First-principles data

With DFT (LDA), we obtain for tetragonal ordered In0.2Al0.8P0.6As0.4 in I-4m2 (remark: without LO-TO splitting) a highest-frequency Γ mode without LO–TO splitting of 449 1/cm. Calculations on monoclinic MnCaCl6 in C2 with r2SCAN+rVV10 yield an enthalpy of formation of -1.79 eV/atom. Calculations on CuAu-I-type PdMn with DFT-PBEsol (remark: not the ground state; doubtful) yield an average Fermi velocity of 5.444 10⁵ m/s. Calculations on rhombohedral ordered Sc0.4Ga0.2Al0.4N in R3m (using the Sc2InAl2N5 cell parameters) with DFT-r2SCAN (remark: without LO-TO splitting) yield a highest-frequency Γ mode without LO–TO splitting of 701 1/cm. With DFT-HSE06, we obtain for monoclinic LiNa3Cs2F6 in C2 a m_e* of 0.52 mₑ. Calculations on rhombohedral Ti3Si4C7 in R3m with BEEF-vdW yield a frequency of the lowest Γ-point optical mode (negative values denote imaginary frequencies) of 47.30 1/cm. With r2SCAN+rVV10, we obtain for tetragonal Pt8Mn in I4/mmm an enthalpy of formation of -0.25 eV/atom. With DFT-HSE06, we obtain for ZrIn3 in I4/mmm (+2.4% biaxial strain in the (001) plane, other dimensions held) (remark: without LO-TO splitting) a highest-frequency Γ mode without LO–TO splitting of 163 1/cm. With DFT-HSE06, we obtain for tetragonal ZnPt3V2 in P4/mmm (under uniaxial strain of +1.5% in the [001] direction) (remark: without LO-TO splitting) a highest-frequency Γ mode without LO–TO splitting of 309 1/cm. Calculations on tetragonal B2CTe in I-42d with MACE-MPA-0 (machine-learned potential) yield an incompressibility of 173 GPa. With DFT-HSE06, we obtain for triclinic ordered Pt5Sn0.5Ge0.5 in P-1 a mean density of states in a window of roughly ±0.4 eV centred on E_F of 0.463 states/eV per atom and a ΔE_mix vs. C2/m Pt5Ge and C2/m Pt5Sn of 11.59 meV per atom. Calculations on cubic ordered CdTe0.75S0.25 in P-43m with WC (remark: doubtful: it includes the strain energy of another functional's geometry) yield an enthalpy of formation of -0.40 eV/atom. With PET-OMat-S (machine-learned potential), we obtain for TaIrCo4 in F-43m a G_H of 89.60 GPa, an E_VRH of 233.2 GPa, a C11 of 318.2 GPa, a C12 of 134.2 GPa, a C44 of 88.06 GPa and a Hill-averaged Poisson ratio of 0.301. Calculations on rhombohedral SiSTe in R-3m (+1.5% equibiaxial strain in (0001)) with r2SCAN+D3(BJ) yield a strain perpendicular to the (0001) plane of -0.582 %. With DFT-r2SCAN, we obtain for trigonal AlGeO3 in P-31m an enthalpy of formation of -2.46 eV/atom. Calculations on orthorhombic ordered Zr0.5Ti0.5GeO4 in Immm with DFT-PBEsol yield a frequency of the lowest Γ-point optical mode (negative values denote imaginary frequencies) of 61.67 1/cm, an average lattice thermal conductivity at 300 K of 8.995 W/(m K) and a directionally averaged lattice thermal conductivity at 300 K without isotope scattering of 9.105 W/(m K).